Calculated properties

| compound | space group | case | experimental value | method | remark | computed E_g [eV] |
|---|---|---|---|---|---|---|
| anti-ReO3-type Na3N | - | - | - | hybrid DFT (HSE06) | - | 0.0 |
| In3KAs2Te2 | P-4m2 | - | - | TASK | - | 1.2 |
| IrMo7 | Pm-3 | on the lattice of Ta7Ir | - | DFT (PBEsol) | - | 0.0 |
| AuAsO4 | C2/c | on the lattice of AuPO4 | - | DFT (PBEsol) | - | 2.0 |
| ordered Mg0.5Cd0.5Te | P-4m2 | +1.2% biaxial strain in the (001) plane | - | LAK | - | 2.0 |
| ZnPdSrBa | R3m | - | - | r²SCAN+SOC | - | 0.0 |
| SiO2 | C2221 | - | SiO2 (quartz, P3121): band gap 9.0 eV (approximate) | PBEsol0 | - | 8.2 |
| AgScTe2 | P-4m2 | - | - | HSE06+D3 | - | 2.0 |
| Ni4N | Pm-3m | +2.4% biaxial strain in the (001) plane | - | PBEsol+DMFT | - | 0.0 |
| Al2ScYN4 | C2/m | -1.2% biaxial strain in the (010) plane | - | HSE12s | - | 2.0 |
| FeTaO4 | I-4m2 | -3.6% biaxial strain in the (001) plane | - | hybrid DFT (HSE06) | - | 3.4 |
| ordered LaAg3Al0.5Ga1.5 | P-6m2 | - | - | hybrid DFT (HSE06) | - | 0.0 |
| HfSiS4 | I41/amd | - | - | HSE03 | - | 2.4 |
| ordered K2Se0.5Te0.5 | R-3m | - | - | DD-r²SCANH | - | 3.8 |
| Sb2O2Se | I4/mmm | - | - | DFT (PBEsol) | - | 0.0 |
| ZnFe2MnN | P4/mmm | +2% biaxial strain in the (110) plane | - | DFT (r2SCAN) | - | 0.0 |
| YHAt2 | P63/mmc | - | - | r²SCAN+rVV10 | - | 2.8 |
| CaTaN2 | R-3m | - | - | HSEsol+SOC | - | 0.0 |
| MoSTe | Cm | - | - | HSE06+D3(BJ) | - | 1.1 |
| InSc2P | C2/m | - | - | hybrid DFT (HSE06) | - | 0.0 |
| rock-salt NbC | Fm-3m | +2% biaxial strain in the (110) plane | unstrained NbC (NaCl type, Fm-3m): band gap 0 eV (a metal, no gap) | DFT (PBEsol) | - | 0.0 |
| ordered Mg0.5Zn0.25Cd0.25Te | Pm | - | - | DFT (PBEsol) | - | 1.5 |
| Cd3ZnMg2S2Se4 | P1 | - | - | hybrid DFT (HSE06) | - | 2.5 |
| Mg2BaGe2 | I4/mmm | on the lattice of BaMg2Au2 | - | hybrid DFT (HSE06) | - | 0.0 |
| CdK2Br2Cl2 | C2/m | -2.25% biaxial strain in the (001) plane | - | DFT (LDA) | - | 2.9 |
| MgLi2I4 | Cmmm | - | - | HISS+SOC | - | 4.4 |
| LaYSn2 | P4/mmm | on the lattice of LaYAl2 | - | hybrid DFT (HSE06) | - | 0.0 |
| Ta2NbHfGe2 | Cmcm | at 10 GPa | - | hybrid DFT (HSE06) | - | 0.0 |
| GaAl2PAs2 | P3m1 | +2.4% biaxial strain in the (0001) plane | - | HLE16 | - | 1.4 |
| Be2Hg2CdO5 | R3m | - | - | DFT (LDA) | - | 0.0 |
| 1T-MnSe2 | P-3m1 | +0.75% biaxial strain in the (0001) plane | - | hybrid DFT (HSE06) | - | 0.0 |
| AlB3P2As2 | P3m1 | +2% biaxial strain in the (0001) plane, other dimensions held | - | HSEsol | doubtful | 0.2 |